Simulation summary

InCl$_3$ on the bare RuAl(110) surface, coverage 1.00 per nm², reacted: split into InCl (on Ru) and 2 × Cl (on Al and Ru), 2 In-Cl bonds opened by rev-vdW-DF2 => shortest bond from adsorbate In to surface Ru 2.63 Å
InCl$_3$ adsorbate on the clean (0001) surface of ruthenium, coverage 0.99 per nm², reacted: split into InCl (on Ru) and 2 × Cl (on Ru), 2 In-Cl bonds opened by vdW-DF2 => shortest bond from adsorbate In to surface Ru 2.84 Å